With DLPNO-CCSD(T)/CBS//B3LYP-D4 plus ωB97M-V/SMD solvation with no outer waters and a literature proton hydration energy, we obtain for the reaction [GeCl<sub>3</sub>(OH)] + Cl⁻ + H⁺ ⇌ [GeCl<sub>4</sub>] + H<sub>2</sub>O in aqueous solution (remark: not checked against measurements, and ωB97M-V/SMD's mean absolute error on binding constants is 8.1 log units) a log10 of the equilibrium constant at 25 °C of 3.1.
With r²SCAN + a Boltzmann size-effect model, we obtain for Cu2As in P4/nmm ((101) top surface, current in that plane and perpendicular to [010], single crystal with fully diffuse surfaces) (remark: not checked against measurements; its bulk resistivity comes from a calculation that missed its lab check) a square-wire resistivity at 295 K (5 nm wide) of 39.8 μΩ cm, a square-wire resistivity at 295 K (10 nm wide) of 27.8 μΩ cm and a square-wire resistivity at 295 K (20 nm wide) of 21.6 μΩ cm.
Calculations on an O atom (bonded to 3 Ga; 3.68 Å from the defect) at interstitial H (charge -1; as a hydroxyl; nearest metals Ga at 2.4 Å, Ga at 2.6 Å, Ga at 2.6 Å, Ga at 2.8 Å and Zn at 2.8 Å) in gallium zinc oxide (amorphous, 5 Ga per 1 Zn) with r2SCAN (remark: such values missed their lab check; a learned potential made the glass; it may ionize in a larger cell; metals trap two of the electrons, and in HSE06 such forms are almost never as stable as charge +1; includes a lasting rearrangement of the glass) yield a quadrupole coupling C_Q of ¹⁷O of 6.02 MHz and a field-gradient asymmetry η of 0.22.
With LDA, we obtain for a rutile TiO<sub>2</sub> supercell (16 formula units) with 1 Ca and 2 Ta substituting for Ti atoms (stress-free P1 phase, most stable arrangement tested, ideal rutile frame with a ≤ b, single-domain state at fixed strain and 0 K) (remark: the same calculation in r2SCAN+rVV10 missed its lab check; the rutile cell can't hold a distortion that may lower it; functionals disagree on how polar it is; the cell is polar, so this may be a frozen ferroelectric's response; undoped rutile TiO2 comes out much too soft) a lowest principal static permittivity of 129, a middle principal static permittivity of 246 and a highest principal static permittivity of 449.
Calculations on the H-transfer step from adsorbed CH<sub>2</sub>C(O)CHC(CH)O to the Rh(211) surface, CH<sub>2</sub>C(O)CHC(CH)O* → CH<sub>2</sub>C(O)CHC(C)O* + H* with harmonic transition-state theory on r²SCAN+rVV10//rev-vdW-DF2 (remark: the same calculation in rev-vdW-DF2 missed its lab check on barriers; the slab's lower magnetic state isn't used) yield a log10 of the forward rate constant in s⁻¹ (200 °C) of 8.0, a log10 of the forward rate constant in s⁻¹ (300 °C) of 8.9, a log10 of the forward rate constant in s⁻¹ (400 °C) of 9.6 and a log10 of the backward rate constant in s⁻¹ (300 °C, per site at unit coverages) of 5.0.
With r²SCAN-D4//ωB97X-D3(BJ), we obtain for the gas-phase dissociative ionization e⁻ + GeEt3Cl → GeEt3⁺ + Cl + 2 e⁻ (remark: not checked against measurements) a thermochemical threshold energy at 0 K of 10.59 eV.
With PBEsol, we obtain for the 8-formula-unit perovskite SrHfO<sub>3</sub> cell containing 2 H in interstitial positions and 1 vacant Sr site (most stable configuration found, stress-free, Pm symmetry, pseudocubic setting (a ≤ b ≤ c)) (remark: the same calculation in PBEsol on the r2SCAN+rVV10 structure missed its lab check) an optical permittivity along a of 4.35, an optical permittivity along b of 4.35 and an optical permittivity along c of 4.19.
Calculations on the reaction SiClI* → SiCl* + I* on Si-terminated C49-TiSi2(021) (axes a < c < b) with rev-vdW-DF2 (remark: this method missed its lab check; the saddle is mainly another motion than the bond's breaking) yield an activation barrier from the adsorbed reactant of 0.17 eV.
Calculations on rocksalt-structured GaN with 25% of its cation sites taken by Ca and 25% by Zr (σ = 0, single SQS configuration, Ga<sub>24</sub>Ca<sub>12</sub>Zr<sub>12</sub>N<sub>48</sub>) with LDA (remark: not checked against measurements) yield a lattice constant a of 4.516 Å.
With PBE0-D3(BJ)//ωB97X-D3(BJ), we obtain for the gas-phase ion-pair formation e⁻ + S2F10 → SF5⁺ + SF5⁻ + e⁻ (parent molecule: disulfur decafluoride) (remark: not checked against measurements) a thermochemical threshold energy at 0 K of 7.26 eV.
With harmonic transition-state theory on r²SCAN+rVV10//rev-vdW-DF2, we obtain for ScI<sub>2</sub>* + H* → ScI* + HI* on Al<sub>3</sub>Sc(111) (Al/Sc termination) (remark: the same calculation in rev-vdW-DF2 missed its lab check on barriers; no saddle, and the path may rise further) a log10 of the forward rate constant in s⁻¹ (200 °C, per site at unit coverages) of -16.0, a log10 of the forward rate constant in s⁻¹ (300 °C, per site at unit coverages) of -10.7 and a log10 of the forward rate constant in s⁻¹ (400 °C, per site at unit coverages) of -6.9.
Calculations on an Ir atom occupying a Si lattice site (Ir<sub>Si</sub>) in beta-Si<sub>3</sub>N<sub>4</sub> with DD-RSH-CAM yield a zero phonon line (electron capture at charge 0) of 3.66 eV, a relaxation energy (electron capture at charge 0) of 0.79 eV, a mean phonon energy (electron capture at charge 0) of 107 meV, a lower bound on the Huang Rhys factor (electron capture at charge 0) of 7.3, a classical barrier to nonradiative capture (electron capture at charge 0) of 2.63 eV and an emission peak if radiative (electron capture at charge 0) of 2.88 eV.